Calculated properties

tetragonal AgCu8 [#139] by DFT (PBEsol) → volume 12.0 Å³ per atom
SnPbGe3Si [Cc] by SevenNet-0 (machine-learned potential) → transverse speed of sound in a polycrystal 1.485 km/s, elastic Debye temperature 163.8 K
ThCr2Si2-type BaPd2As2, at 3 GPa by DFT (r2SCAN) → volume 20.5 Å³ per atom
trigonal NbSnS2Se2 [#164], +0.5% biaxial strain in the (0001) plane by HSE06+D3(BJ) → calculated band gap 0.00 eV
orthorhombic PInO3 [#62] by DFT (PBEsol) → bulk modulus 106 GPa
rhombohedral LiYTi2O6 [#146] by hybrid DFT (HSE06) → calculated band gap 4.85 eV
tetragonal Al5As4Bi [#82] by GW (G₀W₀@r2SCAN) → calculated band gap 1.96 eV
tetragonal Sr4CuAuSb2 [#123] by PBEsol+D3(BJ) → energy of formation -0.74 eV per atom
tetragonal CaGeTe2 [#123] by optB88-vdW → calculated smallest direct gap 0.884 eV
ZrTi5Ga2O2 [Amm2] by hybrid DFT (HSE06) → calculated band gap 0.00 eV
VBiO3 [Pm-3m] by r2SCAN+SOC (remark: not the ground state) → density of states within about 0.2 eV of the Fermi level 0.678 states/eV per atom, largest spin moment on one atom 1.493 μB, largest orbital moment on one atom, in size 0.071 μB
In2GaSbAs4 [I-42m] by r2SCAN+SOC → density of states within about 0.2 eV of the Fermi level 0.235 states/eV per atom
trigonal VPt3Se6Te2 [#156], +2% uniaxial strain along [11-20] by HSE06+D3(BJ) → calculated band gap 0.00 eV
cubic BeCu3Te4 [#215] by HSE03+SOC → volume 24.5 Å³ per atom
cubic InCoSb [#216] by DFT (PBEsol) (remark: without LO-TO splitting) → top optical phonon 182 cm⁻¹
Ti4Co3Ni [Amm2] by DFT (r2SCAN) → volume 13.2 Å³ per atom
orthorhombic HfCuGa [#62], on the lattice of HfCuSi by DFT (PBEsol) → density of states within about 0.4 eV of the Fermi level 0.558 states/eV per atom
trigonal Sn3S2Te4 [#156], +4.5% uniaxial strain along [11-20] by rev-vdW-DF2 (remark: doubtful) → energy relative to the unstrained cell 2.778 meV/atom
hexagonal ZrCo6Pb4Si2 [#187] by PET-OMat-S (machine-learned potential) (remark: without LO-TO splitting) → top optical phonon 289 cm⁻¹
Zn2HfSiO6 [R3] by DFT-LDA → calculated band gap 3.50 eV
tetragonal Na5Co2S4Br [#107] by DFT-LDA (remark: doubtful: the gap is so narrow that the bands may be crossed or inverted) → calculated band gap 0.05 eV
9R-barium ruthenate [#166], -0.75% uniaxial strain along [1-100] by DFT (PBEsol) → density of states within about 0.4 eV of the Fermi level 0.589 states/eV per atom, energy relative to the unstrained cell 0.398 meV/atom, uniaxial stress, positive in tension -1.120 GPa
orthorhombic MgIn2SiSn2 [#72] by PET-OMat-S (machine-learned potential) (remark: doubtful: it relaxed to a cell whose proportions differ from the given one's by over 8%; without LO-TO splitting) → top optical phonon 209 cm⁻¹
monoclinic NbSn2Te3SSe2 [#8] by r2SCAN+D3(BJ) → density of states within about 0.2 eV of the Fermi level 0.242 states/eV per atom, shear modulus (Hill average) 12.94 GPa, Young's modulus (Hill average) 33.44 GPa, Poisson's ratio (Hill average) 0.293